First-principles data

- Sc2ZrNiAu2Al3, (010) film, about 12 Å thick ({10-10} on the underlying hexagonal axes), with Hg for the outermost Au: DFT-HSE06 density of states within about 0.2 eV of the Fermi level 0.393 states/eV per atom
- (110)-oriented CN₃Nb₂Ti₂ surface (#123), 4.3 Å thick film: DFT-r2SCAN density of states within about 0.2 eV of the Fermi level 0.606 states/eV per atom